1. α-alumina (R-3c), Hf_Al, charge state +1, free-carrier scattering neglected, defect concentration 1 × 10²⁰ cm⁻³: r2SCAN + T-matrix and Boltzmann transport (remark: this method missed its lab check on dopants that give free carriers; the defect's scattering is probably a little low; may not be converged in the phonon mesh) in-plane (⊥ c) lattice thermal conductivity at 300 K 26.3 W/mK, κ_ph(300 K) along c 27.1 W/mK
2. rutile SnO2 (P42/mnm), Zr on Sn's site, neutral, 1e20 defects/cm³: r2SCAN + T-matrix and Boltzmann transport (remark: this method missed its lab check) in-plane (⊥ c) lattice thermal conductivity at 300 K 37.8 W/mK, κ_ph(300 K) along c 55.5 W/mK
3. zincblende gallium arsenide, Mg_Ga, charge state -1, free-carrier scattering neglected, defect concentration 1 × 10²⁰ cm⁻³: r2SCAN + T-matrix and Boltzmann transport (remark: this method missed its lab check on dopants that give free carriers; the defect's scattering is probably a little low) κ_L (300 K, boundary MFP 20 nm) 6.31 W/mK, κ_L (300 K, boundary MFP 100 nm) 13.1 W/mK, κ_L (300 K, boundary MFP 1000 nm) 22.8 W/mK
4. indium gallium zinc oxide (ZnInGaO4) (R3m), vacancy on the O sublattice, ordered model, O site with 1 Zn and 3 In neighbors, q = +2, defect density 1e20 cm⁻³, without phonon-carrier scattering: PBEsol (partly with r2SCAN force constants) + T-matrix and Boltzmann transport (remark: the same calculation in r2SCAN missed its lab check on dopants that give free carriers; the defect's scattering is probably a little low; the real, disordered material conducts heat much less well; a lower structure may have been missed; this charge state may not be the stable one) in-plane (⊥ c) lattice thermal conductivity at 300 K 20.5 W/mK, κ_ph(300 K) along c 15.7 W/mK
5. wurtzite aluminum nitride, P_i, charge state -1, free-carrier scattering neglected, defect concentration 1 × 10²⁰ cm⁻³, directionally averaged: r2SCAN + T-matrix and Boltzmann transport (remark: this method missed its lab check on dopants that give free carriers; the defect's scattering is probably a little low) κ_L (300 K, boundary MFP 20 nm) 24.4 W/mK, κ_L (300 K, boundary MFP 100 nm) 43.5 W/mK, κ_L (300 K, boundary MFP 1000 nm) 59.8 W/mK
6. c-boron nitride, Si_i, charge-neutral: PBEsol (partly with r2SCAN force constants) + T-matrix and Boltzmann transport (remark: the same calculation in r2SCAN missed its lab check; from a small supercell, whose images affect the defect strongly) phonon thermal conductivity at 300 K and a defect density of 1 × 10¹⁷ cm⁻³ 863 W/mK, k_L (300 K, defect conc. 1e18 cm⁻³) 821 W/mK, phonon contribution to the thermal conductivity at 300 K with 1 × 10¹⁹ defects per cm³ 597 W/mK, lattice thermal conductivity at 300 K for a defect concentration of 1 × 10²⁰ cm⁻³ 231 W/mK
7. zinc-blende GaP (F-43m), F on P's site, charge +2, F relaxed off the site, no free-carrier scattering, 1e20 defects/cm³: HSE06 (partly with r2SCAN force constants) + T-matrix and Boltzmann transport (remark: the same calculation in r2SCAN missed its lab check on dopants that give free carriers; the defect's scattering is probably a little low) κ_L (300 K, boundary MFP 20 nm) 5.81 W/mK, κ_L (300 K, boundary MFP 100 nm) 10.6 W/mK, κ_L (300 K, boundary MFP 1000 nm) 17.2 W/mK
8. monoclinic ZrO2 (P21/c), B on Zr's site, charge -1, B relaxed off the site, like an interstitial beside a vacancy, no free-carrier scattering, 1e20 defects/cm³, axes a < b < c: HSE06 (partly with r2SCAN force constants) + T-matrix and Boltzmann transport (remark: the same calculation in r2SCAN missed its lab check on dopants that give free carriers; the defect's scattering is probably a little low; the host's anharmonic force constants fit less well than usual) lattice contribution to the thermal conductivity parallel to a at 300 K 8.60 W/mK, κ_L along b at 300 K 10.2 W/mK, κ_lat normal to the ab plane at 300 K 7.67 W/mK
9. 3C-SiC (F-43m), Li on C's site, charge +3, Li relaxed off the site, like an interstitial beside a vacancy, no free-carrier scattering, 1e20 defects/cm³: PBEsol (partly with r2SCAN force constants) + T-matrix and Boltzmann transport (remark: the same calculation in r2SCAN missed its lab check on dopants that give free carriers; the defect's scattering is probably a little low; may not be converged in the phonon mesh; from a small supercell, whose images affect the defect strongly) κ_lat at 300 K with the defect modeled as a pure force-constant perturbation 191 W/mK
10. wurtzite gallium nitride (P63mc), H_i, defects of charge +1, no scattering by free electrons or holes, mean over crystal directions: HSE06 (partly with r2SCAN force constants) + T-matrix and Boltzmann transport (remark: the same calculation in r2SCAN missed its lab check on dopants that give free carriers; the defect's scattering is probably a little low; rough, as an atom is too loosely held to be harmonic) phonon thermal conductivity at 300 K and a defect density of 1 × 10¹⁷ cm⁻³ 237 W/mK, k_L (300 K, defect conc. 1e18 cm⁻³) 228 W/mK, phonon contribution to the thermal conductivity at 300 K with 1 × 10¹⁹ defects per cm³ 186 W/mK, lattice thermal conductivity at 300 K for a defect concentration of 1 × 10²⁰ cm⁻³ 99.8 W/mK, κ_L at 300 K with 1 × 10²¹ defects/cm³ 40.4 W/mK
11. zincblende indium phosphide, Se_P, charge state +1, free-carrier scattering neglected, defect concentration 1 × 10²⁰ cm⁻³: HSE06 (partly with r2SCAN force constants) + T-matrix and Boltzmann transport (remark: the same calculation in r2SCAN missed its lab check on dopants that give free carriers; the defect's scattering is probably a little low) κ_L (300 K, boundary MFP 20 nm) 4.44 W/mK, κ_L (300 K, boundary MFP 100 nm) 10.9 W/mK, κ_L (300 K, boundary MFP 1000 nm) 23.3 W/mK
12. c-silicon, Ru_Si, charge-neutral: PBEsol (partly with r2SCAN force constants) + T-matrix and Boltzmann transport (remark: the same calculation in r2SCAN missed its lab check; from a small supercell, whose images affect the defect strongly) phonon thermal conductivity at 300 K and a defect density of 1 × 10¹⁷ cm⁻³ 131 W/mK, k_L (300 K, defect conc. 1e18 cm⁻³) 127 W/mK, phonon contribution to the thermal conductivity at 300 K with 1 × 10¹⁹ defects per cm³ 110 W/mK, lattice thermal conductivity at 300 K for a defect concentration of 1 × 10²⁰ cm⁻³ 66.7 W/mK, κ_L at 300 K with 1 × 10²¹ defects/cm³ 25.2 W/mK
13. cubic boron arsenide, Co_B, q = -1, S = 3/2, without phonon–carrier scattering, n_def = 1×10²⁰ cm⁻³: r2SCAN + T-matrix and Boltzmann transport (remark: this method missed its lab check on dopants that give free carriers; leaves out scattering by the defect's spin or reorientation) lattice thermal conductivity κ_L at 300 K in the mass-only approximation for defect scattering 303 W/mK, κ_lat at 300 K with the defect modeled as a pure force-constant perturbation 209 W/mK
14. zincblende GeSi (F-43m), In_Ge, ordered cell, defect charge -1, defect density 1e20 cm⁻³, scattering by free carriers not included: r2SCAN + T-matrix and Boltzmann transport (remark: this method missed its lab check on dopants that give free carriers; the real, disordered material conducts heat much less well) κ_L (300 K, boundary MFP 20 nm) 8.18 W/mK, κ_L (300 K, boundary MFP 100 nm) 17.4 W/mK, κ_L (300 K, boundary MFP 1000 nm) 33.5 W/mK
15. diamond (carbon), Ag_C, neutral charge state, spin magnetic moment 3 μ_B: HSE06 (partly with r2SCAN force constants) + T-matrix and Boltzmann transport (remark: the same calculation in r2SCAN missed its lab check; leaves out scattering by the defect's spin or reorientation; from a small supercell, whose images affect the defect strongly) phonon thermal conductivity at 300 K and a defect density of 1 × 10¹⁷ cm⁻³ 2580 W/mK, k_L (300 K, defect conc. 1e18 cm⁻³) 2410 W/mK, phonon contribution to the thermal conductivity at 300 K with 1 × 10¹⁹ defects per cm³ 1670 W/mK, lattice thermal conductivity at 300 K for a defect concentration of 1 × 10²⁰ cm⁻³ 554 W/mK
16. zinc-blende BP (F-43m), N on P's site, neutral, 1e20 defects/cm³: r2SCAN + T-matrix and Boltzmann transport (remark: this method missed its lab check) lattice thermal conductivity κ_L at 300 K in the mass-only approximation for defect scattering 379 W/mK, κ_lat at 300 K with the defect modeled as a pure force-constant perturbation 403 W/mK
17. rocksalt magnesium oxide, As_O, charge state -1, free-carrier scattering neglected, defect concentration 1 × 10²⁰ cm⁻³: HSE06 (partly with r2SCAN force constants) + T-matrix and Boltzmann transport (remark: the same calculation in r2SCAN missed its lab check on dopants that give free carriers; the defect's scattering is probably a little low) κ_L (300 K, boundary MFP 20 nm) 14.3 W/mK, κ_L (300 K, boundary MFP 100 nm) 21.0 W/mK, κ_L (300 K, boundary MFP 1000 nm) 28.2 W/mK
18. aluminum antimonide (AlSb) (F-43m), C_Al, charge state +1, free-carrier scattering neglected, defect concentration 1 × 10²⁰ cm⁻³: PBEsol (partly with r2SCAN force constants) + T-matrix and Boltzmann transport (remark: the same calculation in r2SCAN missed its lab check on dopants that give free carriers; the defect's scattering is probably a little low) κ_L (300 K, boundary MFP 20 nm) 3.42 W/mK, κ_L (300 K, boundary MFP 100 nm) 6.90 W/mK, κ_L (300 K, boundary MFP 1000 nm) 14.2 W/mK
19. m-hafnium oxide, Al_Hf, charge state -1, free-carrier scattering neglected, defect concentration 1 × 10²⁰ cm⁻³, directionally averaged: PBEsol (partly with r2SCAN force constants) + T-matrix and Boltzmann transport (remark: the same calculation in r2SCAN missed its lab check on dopants that give free carriers; the host's anharmonic force constants fit less well than usual) lattice thermal conductivity κ_L at 300 K in the mass-only approximation for defect scattering 12.3 W/mK
20. zincblende aluminum arsenide (F-43m), Zn_i, charge state +2, free-carrier scattering neglected, defect concentration 1 × 10²⁰ cm⁻³: PBEsol (partly with r2SCAN force constants) + T-matrix and Boltzmann transport (remark: the same calculation in r2SCAN missed its lab check on dopants that give free carriers; the defect's scattering is probably a little low) κ_L (300 K, boundary MFP 20 nm) 5.72 W/mK, κ_L (300 K, boundary MFP 100 nm) 11.3 W/mK, κ_L (300 K, boundary MFP 1000 nm) 21.0 W/mK
21. bixbyite indium oxide, Li_i, charge state +1, free-carrier scattering neglected, defect concentration 1 × 10²⁰ cm⁻³: r2SCAN + T-matrix and Boltzmann transport (remark: this method missed its lab check on dopants that give free carriers; the defect's scattering is probably a little low) κ_L (300 K, boundary MFP 20 nm) 3.58 W/mK, κ_L (300 K, boundary MFP 100 nm) 5.95 W/mK, κ_L (300 K, boundary MFP 1000 nm) 10.1 W/mK
22. β-silicon nitride, Sb_Si, defect charge -1, off-center Sb resembling an interstitial next to a vacancy, scattering by free carriers excluded, 1e20 defects per cm³: HSE06 (partly with r2SCAN force constants) + T-matrix and Boltzmann transport (remark: the same calculation in r2SCAN missed its lab check on dopants that give free carriers; the defect's scattering is probably a little low; this method makes the pure crystal's conductivity far too high) in-plane (⊥ c) lattice thermal conductivity at 300 K 51.2 W/mK, κ_ph(300 K) along c 89.6 W/mK
23. wurtzite beryllium oxide (P63mc), P_O, charge state -1, free-carrier scattering neglected, defect concentration 1 × 10²⁰ cm⁻³, directionally averaged: PBEsol (partly with r2SCAN force constants) + T-matrix and Boltzmann transport (remark: the same calculation in r2SCAN missed its lab check on dopants that give free carriers; the change in the bonds probably reaches beyond the atoms calculated) lattice thermal conductivity κ_L at 300 K in the mass-only approximation for defect scattering 272 W/mK
24. wurtzite zinc oxide, Sb_Zn, defects of charge +3, no scattering by free electrons or holes, mean over crystal directions: r2SCAN + T-matrix and Boltzmann transport (remark: this method missed its lab check on dopants that give free carriers; the defect's scattering is probably a little low; the change in the bonds probably reaches beyond the atoms calculated) phonon thermal conductivity at 300 K and a defect density of 1 × 10¹⁷ cm⁻³ 48.0 W/mK, k_L (300 K, defect conc. 1e18 cm⁻³) 46.9 W/mK, phonon contribution to the thermal conductivity at 300 K with 1 × 10¹⁹ defects per cm³ 40.8 W/mK, lattice thermal conductivity at 300 K for a defect concentration of 1 × 10²⁰ cm⁻³ 22.9 W/mK, κ_L at 300 K with 1 × 10²¹ defects/cm³ 8.00 W/mK
25. zinc-blende ZnSe (F-43m), Mg on Zn's site, neutral, 1e20 defects/cm³: r2SCAN + T-matrix and Boltzmann transport (remark: this method missed its lab check) lattice thermal conductivity κ_L at 300 K in the mass-only approximation for defect scattering 16.9 W/mK, κ_lat at 300 K with the defect modeled as a pure force-constant perturbation 17.3 W/mK